hybrid DFT (HSE06) run on Sc2Co4MgZn (Amm2, No. 38) finished: calculated energy band gap = 0.0 eV
DFT-PBEsol run on Mn2Ir4GaAl (P4/mmm, No. 123) finished: K0 = 254 GPa
SevenNet-0 (machine-learned potential) run on Ba2PbS3 (P-3m1, No. 164) finished: K0 = 44 GPa
v2-sregTM run on SnHg3S4 (P-43m, No. 215) finished: directionally averaged hole effective mass (harmonic mean) = 0.977 m₀